{"formula": "IrAsTe", "sg": "Pmn21", "case": "-2% biaxial strain in the (100) plane", "xc": "SevenNet-0 (machine-learned potential)", "remark": "without LO-TO splitting", "ω_max(Γ) [cm⁻¹]": 215}